Simulation summary

Calculations on YHf3N2 [P63/mmc] with LDA yield a bulk modulus of 166 GPa. Calculations on hexagonal tungsten disilicide with r²SCAN yield a computed band gap of 0.12 eV. Measurements on WSi2 (hexagonal, P6222) find a band gap of 0.4 eV (film, thermal gap from intrinsic region above 800 K, metastable phase, sheet resistivity vs temperature). With the study of adsorption in HSE06+D4 (starting from r2SCAN's structures), we obtain for the Ca2BeZn3P4(02-21) surface [P-3m1] an adsorption energy of CO by HSE06+D4 of -0.61 eV. Calculations on Li4Zn5Ga2SiAs8 [P-42m] with r²SCAN yield a net magnetic moment of 0.00 μB/atom. Calculations on CaCu2O2 [I41/amd] with r²SCAN yield a shear modulus of 31 GPa and a Young's modulus of 83 GPa. Calculations on Li7TaO6 [P-1] with r2SCAN+rVV10 yield a net magnetic moment of 0.00 μB/atom. With r²SCAN, we obtain for GeO2 (germanium oxide) [Ia-3] a bulk modulus of 29 GPa. When GeO2 (amorphous) is measured, the bulk modulus is 24 GPa (adiabatic). Calculations on Li2MgPtTi2O8 [P43212] with r²SCAN yield a formation energy of -2.51 eV/atom. With r²SCAN, we obtain for the NiPb(001) surface [P4/nmm] (spin-unpolarized) a surface energy of 0.19 J/m2. Calculations on a neutral nitrogen monovacancy (V_N) in KScZr2N4 [R-3m] with GGA-PBEsol yield a change of the net moment by a vacancy of 0.00 μB. With HSE06, we obtain for Cs2S4O13 [P-1] a computed least direct gap of 6.99 eV. Calculations on SrIr2As2 [I4/mmm] with r2SCAN+rVV10 yield a volume of 19.9 Å³/atom.